Computed values

compound	space group	case	method	remark	result
clean α-Al2O3(0001)	-	F atom (bonded to Al of the surface; F-surface Al 1.64 Å) of reacted MoF6 (split into F4Mo (on Al and O) and 2 × F (on Al)), adsorbate coverage of 0.73 per nm²	r2SCAN on r2SCAN+rVV10 geometries	other products may be lower	Bader charge of F (ground state) -0.85 e; Bader charge of F (with the core hole, counting its charge) 0.01 e; adsorbate's gain of Bader electrons with the core hole (which overstates the charge transfer) 0.15
bare (110)-oriented molybdenum surface	-	F atom (bonded to 3 Mo of the surface; one of 3 alike) of the adsorbed product of the step WF4* → WF3* + F* (earlier: WF6 dissociates at its bond to F, then the fragment gives F to the face), adsorbate coverage of 0.89 per nm²	r2SCAN on r2SCAN+rVV10 geometries	the product may have lower forms	Bader charge of F (ground state) -0.73 e; Bader charge of F (with the core hole, counting its charge) -0.08 e; adsorbate's gain of Bader electrons with the core hole (which overstates the charge transfer) 0.40
β-Si3N4(0001) (6.0 NH2/nm², 6.0 NH/nm²)	-	F atom (bonded to Si; F-Si 1.65 Å; one of 2 alike) of intact adsorbed SiF4, adsorbate coverage of 0.67 per nm²	r2SCAN on r2SCAN+rVV10 geometries	-	Bader charge of F (ground state) -0.85 e; Bader charge of F (with the core hole, counting its charge) -0.02 e; adsorbate's gain of Bader electrons with the core hole (which overstates the charge transfer) 0.11
bare (100) face of TiN	-	F atom (bonded to Mo; 2.7 Å above the adsorbate-free surface's top heavy atom) of intact adsorbed MoF6, adsorbate coverage of 0.86 per nm²	r2SCAN on r2SCAN+rVV10 geometries	-	Bader charge of F (ground state) -0.62 e; Bader charge of F (with the core hole, counting its charge) 0.01 e; adsorbate's gain of Bader electrons with the core hole (which overstates the charge transfer) 0.71
indium gallium zinc oxide (InGaZnO4)	P2/m	tungsten–fluorine complex (W_In–F_i), Ga and Zn ordered in rows, charge +2, on the In site with 6 O at 2.17 to 2.23 Å, atom: F with 2 In at 2.18 to 2.23 Å, 2 Zn at 2.18 to 2.65 Å and 6 O at 2.24 to 2.62 Å, part of the defect	r2SCAN	-	Bader charge of F (ground state) -0.78 e
clean m-HfO2(001)	-	F atom (bonded to 2 Hf of the surface) of reacted WF6 (split into F5OW (with O from the slab, on Hf) and F (on Hf)), adsorbate coverage of 0.95 per nm²	r2SCAN on r2SCAN+rVV10 geometries	the surface is metastable, as it has a lower form; other products may be lower	Bader charge of F (ground state) -0.75 e; Bader charge of F (with the core hole, counting its charge) 0.00 e; adsorbate's gain of Bader electrons with the core hole (which overstates the charge transfer) 0.29
bixbyite diindium trioxide	Ia-3	fluorine–gallium complex (F_O–Ga_In), charge +1, on the In site with 6 O at 2.13 to 2.23 Å, atom: F with 3 In at 2.18 to 2.28 Å, 1 Ga at 2.66 Å and 4 O at 2.71 to 2.80 Å, part of the defect	r2SCAN	-	Bader charge of F (ground state) -0.81 e
single F atom inserted into amorphous MoN	-	in one cell, at the most stable site, with nearby atoms Mo 2.14, Mo 2.16, N 2.53 Å away	r2SCAN	a learned potential made the glass	Bader charge of F -0.77 e; rough partial volume of F 2.8 Å³; largest displacement of a host atom (one of N) 0.65 Å
amorphous SiO2 surface with OH at an areal density of 4.1 nm⁻²	-	F atom (bonded to Si of the surface) of reacted WF6 (split into F5W (on O) and F (on Si)), adsorbate coverage of 0.69 per nm²	r2SCAN on r2SCAN+rVV10 geometries	one small patch, and a learned potential made the glass; the surface is metastable, as it has a lower form; other products may be lower	Bader charge of F (ground state) -0.85 e; Bader charge of F (with the core hole, counting its charge) -0.02 e; adsorbate's gain of Bader electrons with the core hole (which overstates the charge transfer) 0.12
an extra F atom in amorphous WN	-	in one cell, at the highest saddle of the easiest endless path, with nearby atoms W 2.05, N 2.26, N 2.30, W 2.40, W 2.45 Å away	r2SCAN	a learned potential made the glass	Bader charge of F -0.75 e; rough partial volume of F 5.6 Å³; largest displacement of a host atom (one of N) 1.33 Å
fluorinated hexagonal La2O3(0001), with 15.0 F per nm²	-	surface F atom (bonded to 3 La; 0.2 Å below the surface's top heavy atom; one of 10 alike)	r2SCAN on r2SCAN+rVV10 geometries	one of several forms of this termination; the surface is metastable, as it has a lower form	Bader charge of F (ground state) -0.80 e; range of the initial-state F 1s shifts over the like atoms (highest less lowest) 0.91 eV
clean m-ZrO2(-111)	-	F atom (bonded to Zr of the surface) of reacted XeF2 (split into Xe (on Zr) and 2 × F (on Zr)), adsorbate coverage of 0.75 per nm²	r2SCAN on r2SCAN+rVV10 geometries	other products may be lower	Bader charge of F (ground state) -0.69 e; Bader charge of F (with the core hole, counting its charge) 0.03 e; adsorbate's gain of Bader electrons with the core hole (which overstates the charge transfer) 0.28
hydroxylated wurtzite ZnO(0001) (5.6 bridging OH/nm²)	-	F atom (in C2F3O2; bonded to C; one of 3 alike) of the adsorbed product of the step OH* + CF3COOH → O2CCF3* + H2O, adsorbate coverage of 0.92 per nm²	r2SCAN on r2SCAN+rVV10 geometries	the slab has an unscreened polarization field; the product may have lower forms	Bader charge of F (ground state) -0.67 e; Bader charge of F (with the core hole, counting its charge) 0.07 e; adsorbate's gain of Bader electrons with the core hole (which overstates the charge transfer) 0.12; range of the initial-state F 1s shifts over the like atoms (highest less lowest) 0.09 eV
4H-carborundum	-	phosphorus–fluorine complex (P_Si–F_i), 4H polytype, charge 0, on the Si site with 4 C at 1.88 to 1.89 Å, atom: F with 3 Si at 1.86 to 1.88 Å and 6 C at 2.24 to 2.29 Å, part of the defect	r2SCAN	-	Bader charge of F (ground state) -0.97 e
bare W(110)	-	F atom (in FS; bonded to S) of reacted SF6 (split into FS (on W) and 5 × F (on W)), coverage 0.88 per nm²	r2SCAN on r2SCAN+rVV10 geometries	other products may be lower	Bader charge of F (ground state) -0.60 e; Bader charge of F (with the core hole, counting its charge) 0.00 e; adsorbate's gain of Bader electrons with the core hole (which overstates the charge transfer) 0.84
tetragonal germanium(IV) oxide	-	arsenic–fluorine complex (As_Ge–F_O), charge 0, atom: F with 2 Ge at 1.90 to 1.94 Å, 1 As at 2.31 Å and 2 O at 2.44 to 2.45 Å, part of the defect	r2SCAN	-	Bader charge of F (ground state) -0.78 e
(111) surface of iridium with 25% of its fcc hollows occupied by oxygen in a 2×2 superstructure	-	F atom (bonded to C; one of 2 alike) of intact adsorbed CF2, adsorbate coverage of 0.98 per nm²	r2SCAN on r2SCAN+rVV10 geometries	at best metastable, as a reacted form is lower	Bader charge of F (ground state) -0.65 e; Bader charge of F (with the core hole, counting its charge) 0.03 e; adsorbate's gain of Bader electrons with the core hole (which overstates the charge transfer) 0.70
(001)-oriented anatase TiO2 after surface hydroxylation (4.7 × 10¹⁴ terminal OH groups/cm²)	-	F atom (in F5Mo; bonded to Mo, and to Ti of the surface; F-Mo 1.99 Å, F-surface Ti 2.12 Å) of reacted MoF6 (split into F5MoO (with O from the slab, on Ti) and F (on Ti)), adsorbate coverage of 0.78 per nm²	r2SCAN on r2SCAN+rVV10 geometries	the real surface's full reconstruction is left out; other products may be lower	Bader charge of F (ground state) -0.71 e; Bader charge of F (with the core hole, counting its charge) 0.00 e; adsorbate's gain of Bader electrons with the core hole (which overstates the charge transfer) 0.23
bare (110) face of RuAl	-	F atom (bonded to Al and Ru of the surface; one of 3 alike) of reacted hexafluorobutadiene (split into 3 × F (on Al and Ru) and C4F3 (on Al and Ru)), adsorbate coverage of 1.00 per nm²	r2SCAN on r2SCAN+rVV10 geometries	other products may be lower	Bader charge of F (ground state) -0.83 e; Bader charge of F (with the core hole, counting its charge) -0.10 e; adsorbate's gain of Bader electrons with the core hole (which overstates the charge transfer) 0.38; range of the initial-state F 1s shifts over the like atoms (highest less lowest) 0.39 eV
bare (0001)-oriented cobalt surface	-	F atom (in F4S; bonded to S; F-S 1.55 Å; one of 2 alike) of reacted SF6 (split into F4S (on Co) and 2 × F (on Co)), adsorbate coverage of 1.19 per nm²	r2SCAN on r2SCAN+rVV10 geometries	other products may be lower	Bader charge of F (ground state) -0.66 e; range of the initial-state F 1s shifts over the like atoms (highest less lowest) 0.05 eV
H-terminated Si(100)-(2×1) (one H per dimer atom)	-	F atom (in C2HF3O2; bonded to C; one of 3 alike) of reacted CF3COOH (inserted into a surface Si-Si bond), adsorbate coverage of 0.85 per nm²	r2SCAN on r2SCAN+rVV10 geometries	other products may be lower	Bader charge of F (ground state) -0.66 e; Bader charge of F (with the core hole, counting its charge) 0.07 e; adsorbate's gain of Bader electrons with the core hole (which overstates the charge transfer) 0.20; range of the initial-state F 1s shifts over the like atoms (highest less lowest) 0.06 eV
elemental tantalum (Ta)	Im-3m	fluorine interstitial (F_i), F at its preferred site, with 6 Ta in its coordination shell	r2SCAN	-	Bader charge of F -0.87 e; Bader volume of F 8.2 Å³
bare (111)-oriented rhodium surface	-	F atom (bonded to C) of intact adsorbed CF, adsorbate coverage of 1.01 per nm²	r2SCAN on r2SCAN+rVV10 geometries	-	Bader charge of F (ground state) -0.65 e; Bader charge of F (with the core hole, counting its charge) 0.00 e; adsorbate's gain of Bader electrons with the core hole (which overstates the charge transfer) 0.77
sinoite (disilicon dinitride oxide)	-	fluorine–phosphorus complex (F_O–P_Si), charge 0, atom: F with 1 Si at 1.59 Å, part of the defect	r2SCAN	-	Bader charge of F (ground state) -0.86 e
bare TiSi2 (001) substrate (C54 phase)	-	F atom (in F3S; bonded to S; F-S 1.73 Å) of reacted SF6 (split into F3S (on Si) and 3 × F (on Ti)), adsorbate coverage of 0.64 per nm²	r2SCAN on r2SCAN+rVV10 geometries	the thin slab distorts; the surface is metastable, as it has a lower form; other products may be lower; a charge-transfer final state, so the main line may lie higher	Bader charge of F (with the core hole, counting its charge) 0.02 e; adsorbate's gain of Bader electrons with the core hole (which overstates the charge transfer) 0.72
germanium-I	-	carbon–fluorine complex (C_Ge–F_i), at the measured lattice, charge -1, atom: F with 4 Ge at 2.11 to 2.58 Å and 1 C at 2.67 Å, part of the defect	r2SCAN	-	Bader charge of F (ground state) -0.83 e
gaseous iodine pentafluoride (IF5)	-	F atom (bonded to I; F-I 1.89 Å; one of 4 alike), free gas-phase molecule	r2SCAN on r2SCAN+rVV10 geometries	-	Bader charge of F (ground state) -0.62 e; Bader charge of F (with the core hole, counting its charge) 0.05 e
bare (0001)-oriented ruthenium surface	-	F atom (bonded to 3 Ru of the surface; one of 3 alike) of the adsorbed product of the step WF4* → WF3* + F* (earlier: WF6 dissociates at its bond to F, then the fragment gives F to the face), adsorbate coverage of 0.99 per nm²	r2SCAN on r2SCAN+rVV10 geometries	the product may have lower forms	Bader charge of F (ground state) -0.64 e; Bader charge of F (with the core hole, counting its charge) -0.04 e; adsorbate's gain of Bader electrons with the core hole (which overstates the charge transfer) 0.46; range of the initial-state F 1s shifts over the like atoms (highest less lowest) 0.14 eV
β-Ga2O3	C2/m	F on O's site next to S on O's site, charge +1, on the O site with 3 Ga at 1.84 to 1.94 Å, atom: F with 3 Ga at 1.95 to 2.22 Å, part of the defect	r2SCAN	-	Bader charge of F (ground state) -0.79 e
AlN(0001) with NH3 adsorbed on a quarter of the first-layer Al atoms and NH2 on all the others	-	F atom (bonded to Al of the surface; accepting 2 H bonds from N) of reacted HF (split into F (on Al) and H (on N)), adsorbate coverage of 1.00 per nm²	r2SCAN on r2SCAN+rVV10 geometries	the slab has an unscreened polarization field; other products may be lower	Bader charge of F (ground state) -0.88 e; Bader charge of F (with the core hole, counting its charge) -0.04 e; adsorbate's gain of Bader electrons with the core hole (which overstates the charge transfer) 0.16
Mo3Al	Pm-3n	interstitial fluorine (F_i) diffusion, at the top of the highest barrier on the 3D diffusion pathway, 3 Mo and 2 Al neighboring F	r2SCAN	-	Bader charge of F -0.92 e; Bader volume of F 8.0 Å³
CoSi2(111) without adsorbates, its outer trilayer consisting of one Co plane between two Si planes	-	F atom (bonded to Si; one of 2 alike) of intact adsorbed SiF2, adsorbate coverage of 0.91 per nm²	r2SCAN on r2SCAN+rVV10 geometries	-	Bader charge of F (ground state) -0.84 e; Bader charge of F (with the core hole, counting its charge) -0.06 e; adsorbate's gain of Bader electrons with the core hole (which overstates the charge transfer) 0.78